Calculated properties

Within DFT-PBEsol, perovskite BiInO<sub>3</sub> in Pna2<sub>1</sub>, orthorhombic ((001)-plane biaxial strain: -1.2%) is found to have an energy relative to the unstrained structure of 2.265 meV per atom and a mean in-plane stress (negative in compression) of -2.126 GPa.
Within DFT (r2SCAN), Ti2Ru3Al in Cmmm is found to have an electron-phonon interaction constant lambda of 0.276 and a mean free path of electrons at 300 K of 11.62 nm.